{"compound": "Sr2ZrTiO6", "space_group": "P4/mmm", "method": "DFT (PBE)", "remark": "doubtful", "formation energy [eV per atom]": -3.2}
{"compound": "TiZrCa2O6", "space_group": "I4/m", "method": "DFT (PBE)", "remark": "doubtful", "hole mass (harmonic mean over directions) [m_e]": 0.747}
{"compound": "Sn3Si7", "space_group": "I-4m2", "system": "-1.5% uniaxial strain along [001]", "method": "r2SCAN meta-GGA", "density of states within about 0.2 eV of the Fermi level [states/eV per atom]": 0.124, "energy relative to the unstrained cell [meV/atom]": 1.646, "uniaxial stress, positive in tension [GPa]": -1.423}
{"compound": "Nb", "space_group": "Im-3m", "method": "DFT (PBE)", "density of states within about 0.2 eV of the Fermi level [states/eV per atom]": 1.545, "mean Fermi velocity [10⁵ m/s]": 5.512, "energy relative to the P6/mmm structure [meV/atom]": -200.7}